formula & space group & method & result \\
\hline
TaGeSi & P4/nmm, No. 129 & DFT-r2SCAN & ⟨V_Bader⟩(Ta) 14.8 Å³; ⟨V_Bader⟩(Ge) 18.2 Å³; ⟨V_Bader⟩(Si) 15.2 Å³ \\
C4H10N2S & P21/c, No. 14 & r2SCAN+rVV10 & ⟨V_Bader⟩(C) 8.4 Å³; ⟨V_Bader⟩(H) 6.0 Å³; ⟨V_Bader⟩(N) 12.4 Å³; ⟨V_Bader⟩(S) 29.0 Å³ \\
CsBiGeO4 & P21/m, No. 11 & DFT-r2SCAN & ⟨V_Bader⟩(Cs) 37.0 Å³; ⟨V_Bader⟩(Bi) 21.3 Å³; ⟨V_Bader⟩(Ge) 8.0 Å³; ⟨V_Bader⟩(O) 17.3 Å³ \\
Mg2Al2Se5 & P-3m1, No. 164 & r2SCAN+rVV10 & ⟨V_Bader⟩(Mg) 5.9 Å³; ⟨V_Bader⟩(Al) 6.6 Å³; ⟨V_Bader⟩(Se) 36.7 Å³ \\